Calculated properties

At the r2SCAN meta-GGA level, Sr2PtTeO6 (C2/m) shows a hole effective mass along b of 1.5 m₀ and a hole effective mass along the c axis of 3.7 m₀.
According to HSE06 hybrid DFT, Li<sub>2</sub>Ti<sub>3</sub>S<sub>6</sub> (#12) has a theoretical smallest valence-to-conduction band separation at the same k-point of 0.93 eV.
At the r²SCAN+rVV10 level, K<sub>2</sub>ZnI<sub>4</sub> (#4) shows an E_above_hull of 0.0 meV/atom, a cohesive energy per atom of 2.60 eV per atom, a crystallographic density D<sub>x</sub> of 3.88 g/cc and a formation energy per atom including spin-orbit coupling of -1.254 eV per atom.
According to r2SCAN meta-GGA, InNb<sub>6</sub>Te<sub>8</sub> (#174) has a 5s-projected local density of states at the Fermi level per eV per indium atom of 0.040, a 5p-projected local density of states at the Fermi level per eV per indium atom of 0.51, a 4d-projected local density of states at the Fermi level per eV per niobium atom of 0.56, a 5s-projected local density of states at the Fermi level per eV per tellurium atom of 0.008 and a 5p-projected local density of states at the Fermi level per eV per tellurium atom of 0.12.